Crystal & Symmetry & System & Method & Surface formation energy [J/m^2] \\
\hline
Ti₃MoIr₂ (010) & Cmmm, orthorhombic & - & r2SCAN & 2.42 \\
NbIrSi (112̄1) & P6̄2m, hexagonal & - & r2SCAN & 2.12 \\
D019 Fe₃Ga (213̄0) & - & - & r2SCAN & 1.96 \\
Sr2Pd12Ga7 & P-6 & (12-31) surface & r2SCAN & 1.14 \\